Tl2MnBr4Cl2 in I4/mmm was studied in r2SCAN+U+rVV10, where its calculated minimum direct band gap equals 0.41 eV and its calculated SOC-corrected band gap equals 0.39 eV.